First-principles data

With DFT (PBEsol), we obtain for sigma-Ta₂Al (+2.4% biaxial strain in the (001) plane, other dimensions held) a density of states within about 0.4 eV of the Fermi level of 0.663 states/eV per atom, an energy relative to the unstrained cell of 25.01 meV/atom and a mean in-plane stress, positive in tension of 9.520 GPa.